Computed values

formula & symmetry & theory & maximum magnetic moment on an individual atom [μB] & μ$_{0M}$ [T] & lowest energy among non-FM spin configurations, referenced to FM [meV per magnetic atom] \\
\hline
Fe$_{4}$F$_{13}$ & R3 & r2SCAN+U & 4.08 & 0.13 & -132 \\